When the surface reaction MoO2I_ads → MoO2_ads + I_ads on single-crystal Mo(110) is calculated with rev-vdW-DF2, the stretched Mo-I bond length in the TS geometry (bond breaking) is 4.12 angstrom, the magnitude of the imaginary vibrational wavenumber at the saddle point, slab kept rigid is 39 cm^-1, the Bader charge on the adsorbate in the transition state (net) is -2.15 e and the ZPE correction to E_a,fwd is 0.00 eV.